DFT results

the reaction Ru(Me-amd)2(CO)2* → Ru(Me-amd)(CO)2* + Me-amd* on Ru(0001) precovered with 7.5 O per nm² (1.59 nm² cell, Me-amd: N,N'-dimethylacetamidinate) was studied in optB88-vdW//rev-vdW-DF2 (remark: the same calculation in rev-vdW-DF2 missed its lab check on clean surfaces' barriers; the barrier may be far too high, as the path may not begin at the reactant's lowest pose; the clean surface was searched harder than the layer; it binds differently on the clean surface), where its ΔE$_{a}$,app (covered − clean), with gas-phase reference states equals 2.67 eV. Within DFT-PBEsol, the band of the bend of OH bonded to Si (mixed with the motion of the slab's own bonds; the lower in wavenumber of 2 such; one mode per cell) at the reacting site before the step O-H* + SiPh(OMe)3 → O-SiPh(OMe)2* + MeOH on amorphous SiO2 with 4.1 OH per nm² (1.5 nm² cell) (remark: not checked against measurements; one small patch, and a learned potential made the glass; less sure, as it couples to atoms that were held) is found to have a surface-normal component of the infrared intensity per cell of 21 km/mol.